* amorphous mixed oxide of indium, gallium and zinc in the atomic proportions 2:1:3, O atom (bonded to 2 In and 2 Zn; to 3 In and 2 Zn without the defect; 2.69 Å from the defect) at an O vacancy (charge +2; the missing O was bonded to 1 In and 2 Zn; nearest metals Zn at 2.2 Å, Zn at 2.3 Å, In at 2.4 Å, Zn at 3.1 Å and In at 3.1 Å): LAK on r2SCAN geometries (remark: such values missed their lab check; a learned potential made the glass) nuclear quadrupole coupling constant C_Q of ¹⁷O -2.22 MHz
* gas-phase SiH$_3$⁺ formation via e⁻ + Sc(SiH$_3$)$_3$ → Sc(SiH$_3$)$_2$ + SiH$_3$⁺ + 2e⁻: CCSD(T)//ωB97X-D3(BJ) (remark: not checked against measurements) minimum energy thermochemically required for the reaction at 0 K 10.50 eV
* adsorbate-free monoclinic HfO$_2$($\bar{1}$11) surface, ordered monolayer of the phosphonic acid C11H26NO3P (R-PO(OH)2 → RPO3H* + H*, R = 11-aminoundecyl, H* on a surface anion), molecules packed at 4.58 per nm², 2 to a cell: r2SCAN+rVV10 on rev-vdW-DF2 geometries (remark: this kind of calculation missed its lab check; such changes were mostly too negative; a proton has passed between the heads, so the equation gives their average form) work function shift ΔΦ on coating (vacuum-level step, excluding band bending) -1.82 eV
* gas-phase ion-pair formation e⁻ + RuMeF3 → RuF3⁻ + CH3⁺ + e⁻: r2SCAN-D4//ωB97X-D3(BJ) (remark: not checked against measurements; a ground state's spin is unsure) minimum energy thermochemically required for the reaction at 0 K 9.62 eV
* YCoGe$_2$ (space group Cmcm, orthorhombic), after r2SCAN structural relaxation, unit cell with c < a < b: r2SCAN + Boltzmann transport with a constant mean free path (remark: this method missed its lab check; so anisotropic that a polycrystal's value can lie far from the mean) normal Hall coefficient at 295 K (low field along a, negative for n-type conduction) 3.13 ×10⁻¹⁰ m³/C, ordinary low-field Hall coefficient R$_H$ for B ∥ b at 295 K (negative for electrons) 0.408 ×10⁻¹⁰ m³/C, weak-field ordinary Hall constant at 295 K for a c-axis field (positive if hole-like) 1.59 ×10⁻¹⁰ m³/C, direction-averaged initial slope dρ_H/dB of the ordinary Hall resistivity at 295 K (negative if electron-like) 1.71 ×10⁻¹⁰ m³/C
* one Sb atom on free-standing graphene with a trivacancy, where it lands: r2SCAN+rVV10 Bader partial charge of antimony 1.21 e, minimum Sb–C distance 2.09 Å
* aqueous cleavage of the Si-N bond of SiF3-N(SiH3)2 (a cluster model of silicon nitride) by NH2OH (by its O), 3 additional explicit water molecules, 1 M etchant, associative pathway, not the lowest path found: r2SCAN-D4/SMD//B3LYP-D4 (remark: this method missed its lab check; ωB97M-V's Si-N barriers are far below those from measured etch rates) activation free energy at 25 °C (largest rise from the reactants or any earlier minimum) 49.0 kJ/mol
* As• defect bonded to one each of Al, Ga and In near the Al$_2$O$_3$/In$_{0.5}$Ga$_{0.5}$As(001) (As-terminated) interface, interface 2: In$_{0.5}$Ga$_{0.5}$As(001)/Al$_2$O$_3$, lower In$_{0.5}$Ga$_{0.5}$As face, As termination, 0.8 Å into In$_{0.5}$Ga$_{0.5}$As: HSE (remark: one site in one model; shallow levels aren't counted; the defect moves or rebonds away from this site) most stable defect charge state with the Fermi energy at the valence-band maximum of In$_{0.5}$Ga$_{0.5}$As 1 e, equilibrium charge state with E$_F$ at the conduction band edge of In$_{0.5}$Ga$_{0.5}$As -1 e